DFT results

crystal & symmetry & system & experiment & theory & remark & result \\
\hline
PbPr2Si2S8 & Cc & - & - & DD-RSH-CAM & 4f levels left out & calculated bandgap energy 3.57 eV \\
ordered Hg$_{0.25}$Zn$_{0.75}$Te & Pmn2$_{1}$ & - & - & GW (G0W0 from HSE06) & - & calculated bandgap energy 1.94 eV \\
Al$_{3}$C$_{5}$Zr$_{3}$ & P6$_{3}$/mmc & - & shear modulus 157 GPa (ceramic), Young's modulus 374 GPa (ceramic) & DFT (r2SCAN) & - & G 165.6 GPa; modulus of elasticity in tension 392 GPa \\
enargite-type Cu$_{3}$PS$_{4}$ & - & - & - & DFT (r2SCAN) & - & formation enthalpy -0.37 eV per atom \\
HfSbTe & Immm & (011)-oriented surface & - & r2SCAN+rVV10 & - & specific surface energy 0.68 J/m^2 \\
CaCu$_{3}$Ni$_{4}$O$_{12}$ & Im-3 & (110)-oriented surface & - & DFT (r2SCAN) & - & specific surface energy 1.26 J/m^2 \\
Al$_{3}$Th$_{2}$Ti & R-3m & (21-31)-oriented surface & - & DFT (r2SCAN) & - & specific surface energy 1.48 J/m^2 \\
ordered AlSb$_{0.5}$As$_{0.5}$ & I-42d & - & - & AFQMC on cohesion (with the RPA's size correction) & - & atomisation energy per atom calculated with AFQMC 3.675 eV per atom; fraction of the cohesive energy due to electron correlation 44 % \\
AlC$_{3}$Ta$_{4}$ MAX phase & - & - & band gap 0 eV (β, metallic, no gap) & OFR2 & - & calculated bandgap energy 0.00 eV \\
NScZr$_{2}$ & Cmmm & - & - & DFT (PBEsol) & - & magnetization M 0.00 Bohr magnetons per atom \\
alpha-CuV2O6 & P-1 & - & - & r2SCAN+U+rVV10 & - & cell volume per atom 10.7 Å^3/atom \\
CdGeLi$_{2}$S$_{4}$ & I-4 & (211)-oriented surface & - & DFT (r2SCAN) & - & specific surface energy 0.59 J/m^2 \\
orthorhombic CaZrO3 & Pnma & - & - & G0W0 from r2SCAN (with r2SCAN's spin-orbit coupling added) & - & calculated G0W0+SOC direct band gap 6.26 eV; smallest vertical gap minus band gap by single-shot GW including spin-orbit effects 0.00 eV \\
ScSe$_{5}$ & P2$_{1}$/c & - & - & DFT (r2SCAN) & - & G 6 GPa; modulus of elasticity in tension 15 GPa \\
AgI$_{4}$In & I-4 & - & - & QSGW with the vertex & - & quasiparticle band gap from QSGW including vertex corrections 3.71 eV; minimum vertical gap E$_{g}$,dir at the vertex-corrected QSGW level 3.71 eV \\
AlB2-type YB2 & P6/mmm & - & - & DFT (r2SCAN) & - & average formation energy E$_{f}$ for a vacancy set 2.49 eV \\